Calculated properties

According to PBE, Zn₄SSeTe₂ (P4/mmm) has an energy of formation of -0.24 eV/atom.
According to PBE, Zr₂Hf₃O₄N (R3m) (remark: doubtful: it includes the strain energy of another functional's geometry) has an energy of formation of -2.08 eV/atom.
At the PBEsol level, La2RhCuSb4 (P-4m2) shows an energy of formation of -0.78 eV/atom.
At the PBEsol level, Al₄PtCo₂ (Cm) shows an energy of formation of -0.54 eV/atom.
At the PBE level, Mn₅Tm₁₂Sb (Immm) shows an energy of formation of -0.08 eV/atom.
At the rev-vdW-DF2 level, K₄NCl (P6̄m2) shows an energy of formation of -0.29 eV/atom.
According to rSCAN, AlCr₂SbSe₆ (R3) (remark: doubtful: it includes the strain energy of another functional's geometry) has an energy of formation of -0.68 eV/atom.
At the PBEsol level, Pt₃ZrSi₄ (Pm) shows an energy of formation of -0.63 eV/atom.
According to LDA, PbOs (P2₁3) has an energy of formation of 1.04 eV/atom.
According to PBE, Zn₂CdTe₃ (Cm) (Cm-ordered, unlike-pair fraction 50%) has an energy of formation of -0.45 eV/atom.
According to r2SCAN, GaScN₂ (R3̄m) (remark: doubtful: it includes the strain energy of another functional's geometry) has an energy of formation of -1.17 eV/atom.
According to SevenNet-l3i5 (machine-learned potential), La2RuBiO6 (Fm-3m) has an energy of formation of -1.80 eV/atom.